DFT results

- Cu₄Ag₂Ni in R3m: EAM (force field) (remark: without LO-TO splitting) highest Γ-point phonon frequency 261 cm⁻¹
- Mo₆Nb₅Ta in Immm: MACE-MPA-0 (machine-learned potential) (remark: without LO-TO splitting) highest Γ-point phonon frequency 245 cm⁻¹
- AlAg₂Au₅ in Pbam: PET-OMAD-S (machine-learned potential) (remark: without LO-TO splitting) highest Γ-point phonon frequency 254 cm⁻¹
- Sr2MgAg in P4/mmm: PBEsol (remark: without LO-TO splitting) highest Γ-point phonon frequency 162 cm⁻¹
- Ni₂Mo in I4/mmm: MACE-MPA-0 (machine-learned potential) (remark: without LO-TO splitting) highest Γ-point phonon frequency 211 cm⁻¹
- TaW2Mo in P4mm: EAM (force field) (remark: without LO-TO splitting) highest Γ-point phonon frequency 219 cm⁻¹
- Ni₄Ru in I4/m: PBEsol (remark: without LO-TO splitting) highest Γ-point phonon frequency 271 cm⁻¹
- SnSi4C2Ge3 in Imm2: PET-MAD-S 1.6 (machine-learned potential) (remark: without LO-TO splitting) highest Γ-point phonon frequency 712 cm⁻¹
- Zr4GeC2S in P-6m2: PBEsol (remark: without LO-TO splitting) highest Γ-point phonon frequency 575 cm⁻¹
- BiGaZn in F4̄3m: PBEsol (remark: without LO-TO splitting) highest Γ-point phonon frequency 125 cm⁻¹
- CdCu₂SiS₄ in I4̄2m: LDA (remark: without LO-TO splitting) highest Γ-point phonon frequency 512 cm⁻¹
- AlCuAgTi in P4mm: PBEsol (remark: without LO-TO splitting) highest Γ-point phonon frequency 309 cm⁻¹